Formula	Space group	Functional	Volume [Å³/atom]
Pd₃Al	P6₃/mmc, no. 194	OFR2	14.3
Cu₂Sn₃Pb	Pn3̄m, no. 224	HISS	22.9